DFT results

Compound & System & Method & Remark & Adsorption energy of the reactant before it reacts (negative values mean binding) [eV] & Reaction energy after desorption of the gaseous product, relative to the separated reactants [eV] & Reaction energy ΔE, separated reactants → adsorbed products (before desorption) [eV] & E$_{des}$ of the gaseous product [eV] \\
\hline
β-Si$_{3}$N$_{4}$(0001), surface coverage 6.0 NH$_{2}$ nm⁻² and 6.0 NH nm⁻² & reaction N-H* + SiMe3(NMe2) → N-SiMe3* + HNMe2 (first ligand exchange), 1.50 nm² simulation cell & ωB97M-V//r²SCAN+rVV10 with a CCSD(T) cluster correction & not checked against measurements & -0.54 & -0.42 & -0.76 & 0.34 \\